Simulation summary

When KNaCuCl3 [Cmcm] is calculated with r²SCAN, the energy of formation is -1.63 eV/atom.
When Sr3AsP [C2/c] is calculated with r2SCAN+rVV10, the energy of formation is -1.21 eV/atom.
When Ru4Si3 [Pnma] is calculated with r²SCAN, the energy of formation is -0.56 eV/atom.
We ran r²SCAN on LaCo2Al [R-3m] and found that its energy of formation is -0.22 eV/atom.
When Mn4Al13Si4 [F-43m] is calculated with r²SCAN, the energy of formation is -0.14 eV/atom.
When YFeC2 [Cc] is calculated with r²SCAN, the energy of formation is -0.29 eV/atom.
We ran r2SCAN+rVV10 on LiInPaBr6 [P-31c] and found that its energy of formation is -1.48 eV/atom.
We ran r²SCAN on SrAgP [I4_1md] and found that its energy of formation is -0.83 eV/atom.
When CaNi4Ga8 [I4/mmm] is calculated with r²SCAN, the energy of formation is -0.39 eV/atom.
When SrGeBi [Cmcm] is calculated with r2SCAN+rVV10, the energy of formation is -0.54 eV/atom.
When KFeHfS3 [P2_1/m] is calculated with r²SCAN, the energy of formation is -1.42 eV/atom.
When Mg2CoIn8 [P4/mmm] is calculated with r²SCAN, the energy of formation is -0.02 eV/atom.